Computed values

Q: What does LAK on r²SCAN geometries give for the 24 Zn atoms in amorphous InGaZnO4 of low density (4.75 g/cm³) (defect-free, quenched sample 4) (remark: such values missed their lab check; a learned potential made the glass)?
A: The all-site mean magnitude of C_Q (eQV_zz/h) for ⁶⁷Zn is 27.4 MHz and the ⟨abs(C_Q)⟩ of ⁶⁷Zn over the 22 sites with 4 Zn–O bonds each is 25.4 MHz.